Calculated properties

Task: estimate the r2SCAN+rVV10 result for a neutral In interstitial in InCrGaF6 (C2) (27-atom cell, from the pure elements) (remark: doubtful: it includes the strain energy of another functional's geometry).
Answer: formation enthalpy 0.60 eV